Simulation summary

Compound & Space group & Case & Method & Remark & Result \\
\hline
YZrZn2 & P4/mmm, no. 123 & (110) surface, film thickness 9.6 Å & MS-PBEl & - & DOS within ~0.2 eV of EF 0.934 states/eV per atom \\
Ag3InAl2Se6 & I-4, no. 82 & - & DFT-LDA & - & computed max. energy gap near EF 0.532 eV; computed energy of the lowest unoccupied state relative to the highest occupied state 0.532 eV \\
CaGa4 & I4/mmm & Na substituting for Ca, 1 in 9 & r2SCAN+SOC & doubtful: it includes the strain energy of another functional's geometry & substitution energy E_sub 1.2 eV \\
Zr6IrSb2 & P31m, no. 157 & - & SCAN+rVV10 & - & DOS within ~0.4 eV of EF 0.775 states/eV per atom \\
magnesium cyanamide & R-3m, no. 166 & Se(N) center, 1 out of 32 & DFT (PBEsol) & - & total spin moment per cell 1 μ_B; largest single-site spin moment (m_max) 0.152 μ_B \\
Sn3Ge13 & Cm, no. 8 & neutral V(Ge) center (site 6 of 13), supercell of 48 atoms, under germanium-rich conditions & DFT-LDA & doubtful: it includes the strain energy of another functional's geometry & E_form 2.0 eV \\
double perovskite calcium orthotellurate & - & - & HISS & - & computed max. energy gap near EF 6.827 eV; computed energy of the lowest unoccupied state relative to the highest occupied state 6.827 eV \\
Rb2CaCdF6 & Fm-3m, no. 225 & neutral He(i) center, vs. pure elements, 40 atoms/cell & AM05 & doubtful: it includes the strain energy of another functional's geometry & E_form 0.6 eV \\